## HgK₂Rb₃Sb₂ (R-3m)
DFT-HSE06 results
density of electronic states g(E) within roughly 0.2 eV on either side of the Fermi level: 0.427 states/eV per atom

## IrLa₂NiRu₂ (C2/m)
DFT-r2SCAN results
density of electronic states g(E) within roughly 0.2 eV on either side of the Fermi level: 0.753 states/eV per atom

## Ti3CoPd2Ge3 (Amm2), +0.5% biaxial strain in the (001) plane
DFT (LDA) results
density of electronic states g(E) within roughly 0.2 eV on either side of the Fermi level: 0.835 states/eV per atom

## NbPtS₂Se₂ (Pm), pressure: 4 GPa
DFT (LDA) results
density of electronic states g(E) within roughly 0.2 eV on either side of the Fermi level: 0.473 states/eV per atom

## 1T-WSe2 (P-3m1)
rev-vdW-DF2 results
density of electronic states g(E) within roughly 0.2 eV on either side of the Fermi level: 0.403 states/eV per atom
mean Fermi speed: 4.052 10⁵ m/s

## BiMoSb (C2/m)
DFT-HSE06 results
density of electronic states g(E) within roughly 0.2 eV on either side of the Fermi level: 0.365 states/eV per atom

## P₅Sb (Cm)
r²SCAN+rVV10 results
density of electronic states g(E) within roughly 0.2 eV on either side of the Fermi level: 0.051 states/eV per atom

## Cu₂Pd₃Sr (P6/mmm), in the SrPd₃Au₂ lattice
DFT-r2SCAN results
density of electronic states g(E) within roughly 0.2 eV on either side of the Fermi level: 0.356 states/eV per atom

## HfS₂Se₂Sn (P2/m)
rev-vdW-DF2 results
density of electronic states g(E) within roughly 0.2 eV on either side of the Fermi level: 0.207 states/eV per atom
VRH shear modulus G: 18.05 GPa
Young's modulus E in the Hill approximation: 45.98 GPa
ν (Hill average): 0.274

## Fe7Ni2 (P-3m1), +3.6% biaxial strain in the (0001) plane
DFT-PBEsol results
density of electronic states g(E) within roughly 0.2 eV on either side of the Fermi level: 1.089 states/eV per atom
spin polarization P close to the Fermi level: -66.65 %
max. atomic spin moment ms: 2.665 μB
magnetocrystalline anisotropy energy (positive for an easy axis): -0.041 meV atom⁻¹
MAE density (easy axis if positive): -0.560 MJ/m³
orbital part of the moment on the most strongly magnetic element: 0.050 μB

## ditantalum silicide (I4/mcm), +0.8% [100] uniaxial strain
HISS results
density of electronic states g(E) within roughly 0.2 eV on either side of the Fermi level: 0.344 states/eV per atom
total energy per atom referenced to zero strain: 0.724 meV atom⁻¹
σ_uniaxial (tensile > 0): 2.050 GPa

## WCo7 (Fm-3m)
HSE12s results
density of electronic states g(E) within roughly 0.2 eV on either side of the Fermi level: 0.265 states/eV per atom
spin polarization P close to the Fermi level: -8.10 %
max. atomic spin moment ms: 2.396 μB

## TaPd (P4/nmm)
OFR2 results
density of electronic states g(E) within roughly 0.2 eV on either side of the Fermi level: 0.538 states/eV per atom
mean Fermi speed: 4.539 10⁵ m/s

## B₆NbV (Cm)
DFT-PBEsol results
density of electronic states g(E) within roughly 0.2 eV on either side of the Fermi level: 0.143 states/eV per atom
VRH shear modulus G: 236.2 GPa
Young's modulus E in the Hill approximation: 549.3 GPa
ν (Hill average): 0.163
longitudinal wave velocity of the polycrystalline aggregate: 10.60 km/s
isotropic aggregate VS: 6.725 km/s

## CaSiZn (P6₃/mmc)
optPBE-vdW results
density of electronic states g(E) within roughly 0.2 eV on either side of the Fermi level: 0.236 states/eV per atom

## AgCu₄NiSn₂ (Pm), +1% biaxial strain parallel to (010)
DFT-r2SCAN results
density of electronic states g(E) within roughly 0.2 eV on either side of the Fermi level: 0.374 states/eV per atom
total energy per atom referenced to zero strain: 1.272 meV atom⁻¹
average in-plane stress (σxx + σyy)/2 (tensile > 0): 1.508 GPa

## Cd₃Ga₃Ge₂Pt (P-62m)
r²SCAN+rVV10 results
remark: doubtful
density of electronic states g(E) within roughly 0.2 eV on either side of the Fermi level: 0.373 states/eV per atom

## CoInMn₂ (F-43m)
DFT-PBEsol results
remark: doubtful
density of electronic states g(E) within roughly 0.2 eV on either side of the Fermi level: 0.560 states/eV per atom
mean Fermi speed: 1.744 10⁵ m/s
spin polarization P close to the Fermi level: 17.44 %
max. atomic spin moment ms: 3.088 μB

## Al₃CoPtRh₃ (P4mm)
MS-PBEl results
remark: doubtful
density of electronic states g(E) within roughly 0.2 eV on either side of the Fermi level: 0.671 states/eV per atom

## InTa₂ (I4/mmm)
r²SCAN+SOC results
density of electronic states g(E) within roughly 0.2 eV on either side of the Fermi level: 0.716 states/eV per atom
mean Fermi speed: 3.870 10⁵ m/s

## Au₂Ga₇Sc (I4/mmm)
AM05 results
density of electronic states g(E) within roughly 0.2 eV on either side of the Fermi level: 0.323 states/eV per atom

## Cu3Sn (P63/mmc)
DFT-r2SCAN results
density of electronic states g(E) within roughly 0.2 eV on either side of the Fermi level: 0.248 states/eV per atom

## AuHf₅ (C2/m), in the Nb₅Au lattice
SG4 results
density of electronic states g(E) within roughly 0.2 eV on either side of the Fermi level: 1.140 states/eV per atom

## CoTi (Pm-3m), -3.6% [111] uniaxial strain
LDA (VWN) results
density of electronic states g(E) within roughly 0.2 eV on either side of the Fermi level: 1.337 states/eV per atom
mean Fermi speed: 3.291 10⁵ m/s